| crystal | symmetry | theory | mean atomic volume [Å3/atom] |
|---|---|---|---|
| ordered Ga0.5Al0.5N | P4/nmm | SG4 | 9 |
| TiNbAlC | P-6m2 | PBEsol | 14 |